Within GGA-PBE, Ru2CoAgAl4 (R-3m, no. 166) is found to have a volume of 13.6 Å³/atom.
Within GGA-PBE, Rh (Fm-3m, no. 225) is found to have a bulk modulus of 252 GPa. In experiments on it, the bulk modulus is 270.4 GPa (298 K, isothermal).
Within r²SCAN, SnCSi2O8 (Imm2, no. 44) (remark: doubtful) is found to have a hole mass (harmonic mean over directions) of 1.729 m_e.
ZrSnO4 (Cmmm, no. 65) was studied in HSEsol, where its calculated band gap equals 3.65 eV.